formula, symmetry, system, lab value, theory, remark, E_vac − E_CBM [eV]
rock-salt ZnO, "Fm-3m, No. 225", "(001)-oriented surface, 17.1 Å slab", ZnO (P63mc): electron affinity = 4.17 eV (from conduction band minimum versus vacuum), HSE06@PBE, -, 4.0
Bi1 S1 Sc1 Se1 Te1, -, "neutral vacancy on the Se sublattice (V_Se) (next to 2 Bi and 1 Sc) in a sheet, 20-atom host supercell", -, LDA, doubtful, 5.1
O3 Sc2, "R-3c, No. 167", "(0001)-oriented surface, 4.7 Å slab", -, PBEsol, -, 1.5
wurtzite CdSe, -, "(11-20)-oriented surface, 4.3 Å slab", "CdSe (wurtzite, P63mc): electron affinity = 4.95 eV (300 K)", HSE06@PBE, -, 3.5
S2 Sn1, "I-42d, No. 122", "(110)-oriented surface, 9.5 Å slab", "S2 Sn1 (P-3m1): electron affinity = 4.16 eV (single crystal, 300 K, slight surface contamination, possible band bending, XPS and IPES)", HSEsol, -, 4.6
Cl1 Fe1 O1, "Pmmn, No. 59", "freestanding sheet, 2-layer", -, LDA+U, not the ground state, 6.4
Cd1 Mg2 S5 Zn2, "R3m, No. 160", "(11-20)-oriented surface, 7.9 Å slab", -, PBEsol, -, 3.6
9R-ZnS, "R3m, No. 160", "(11-20)-oriented surface, 3.8 Å slab", "ZnS (zincblende, F-43m): electron affinity = 3.9 eV", PBE, -, 3.2
2H-WTe2, "P6_3/mmc, No. 194", "freestanding sheet, 1L nanosheet", -, rev-vdW-DF2, -, 3.8
R8 Ge, -, "(11-20)-oriented surface, H-terminated 6.2 Å slab", -, PBE, -, 3.7
LaSbTe, -, "(100) film, about 9 Å thick (on the ordered crystal's own axes)", -, PBE, -, 4.2
anatase TiO2, I41/amd, "(100) surface, 7.6 Å film", "TiO2 (anatase, I41/amd): electron affinity = 4.1 eV (conduction band minimum relative to vacuum)", PBEsol, -, 4.9
Ga3 Se1 Te2, "C2/m, No. 12", "freestanding sheet, 2-layer", -, PBE+D3(BJ), -, 3.7
ordered Cd0.5Zn0.5O, "R3m, No. 160", "(11-20)-oriented surface, 6.7 Å slab", -, PBE, -, 4.8
monoclinic ZrO2, "P2_1/c, No. 14", "(010)-oriented surface, 5.2 Å slab", ZrO2 (phase not stated): electron affinity = 2.07 eV, HSE06, doubtful: the cell's symmetry or starting geometry may have kept it from a lower structure, 1.5
Al1 B1 P2, "R3m, No. 160", "(11-20)-oriented surface, 7.0 Å slab", -, revTPSS, -, 4.6
Sn2Pt2S7Se, Cm, "sheet, 1 layer", -, HSE06@PBE, doubtful, 4.5
Cd1 S2 Se1 Zn2, "I-4m2, No. 119", "(100)-oriented surface, 7.9 Å slab", -, LDA, -, 4.2
Mg6 Se1 Te5, "P-3m1, No. 164", "(10-10)-oriented surface, 10.7 Å slab", -, revPBE, -, 4.4
zinc-blende AlP, -, "(110)-oriented surface, 7.8 Å slab", -, WC, -, 4.4
Cr1 O4 Ti1, "Pmn2_1, No. 31", "(100)-oriented surface, 5.8 Å slab", -, WC, -, 5.2
B1 Rb1 Se3, "P2_1/c, No. 14", "(010)-oriented surface, 12.3 Å slab", -, HSE06@PBE, -, 1.7
ordered GeS0.5Se0.5, "Pmc2_1, No. 26", "freestanding sheet, 4-layer", -, LDA, doubtful, 3.7
Cd1 Pb1 S1 Se1, "R3m, No. 160", "(11-20)-oriented surface, 4.2 Å slab", -, HSE06, -, 3.1
Bi6Te6Se2S, -, sheet, -, PBE, -, 4.6
ordered Ga0.5Al0.5Bi, "P3m1, No. 156", "(11-20)-oriented surface, 6.7 Å slab", -, PBE+D3, -, 4.4
S2 Si1, -, "(110) slab, film thickness ~10 Å", -, PBEsol, -, 4.3
BiAlS3, P3m1, "sheet, 1 layer", -, r2SCAN+D4, doubtful, 3.3
As5 O9 Tl3, "P31m, No. 157", "freestanding sheet, 1L nanosheet", -, SCAN, doubtful, 5.3
α-PbF2, -, "(010)-oriented surface, 9.6 Å slab", -, PBEsol, -, 2.0
CdSnS3, R-3, "(11-20) surface, 13.2 Å film", -, PBE, -, 5.5
Pb1 S2 Zn1, "Cm, No. 8", "(010)-oriented surface, 3.7 Å slab", -, HSE06@PBE, -, 2.7